Computed values

Crystal	Space group	Theory	Result
PdS₂	#12	r2SCAN+rVV10	average atomic basin volume of palladium from Bader analysis 17.3 Å^3; average atomic basin volume of sulfur from Bader analysis 19.6 Å^3
Sr₃BO₅	#140	DFT-r2SCAN	principal EFG component Vzz at the B site -0.13 ×10²¹ V/m²; asymmetry parameter of the electric field gradient at B 0.00; absolute value of eQV_zz/h at the boron nucleus 0.131 MHz; max. NQR freq. (B) 0.066 MHz